DFT results

GGA-PBE run on cubic NaH (space group No. 225) finished: computed minimum direct band gap = 4.687 eV
r2SCAN+D3(BJ) run on rock-salt CsBr (space group Fm-3m) finished: computed Eg = 4.95 eV; vs lab value: CsBr (Pm-3m): band gap 7.18 eV
GGA-PBE run on cubic TbNiSn3 (space group No. 221) finished: mean atomic volume = 22.6 A^3/atom
PET-OMat-S+D3(BJ) (machine-learned potential) run on monoclinic ordered Ge0.5Si0.5O2 (space group No. 4) finished: mean atomic volume = 14.1 A^3/atom